gaseous GeMeEt, name: ethyl(methyl)germanium
functional: G0W0@ωB97X-D3(BJ)//ωB97X-D3(BJ)
binding energy of occupied level 7 counted down from the HOMO, degenerate levels counted once: 15.8 eV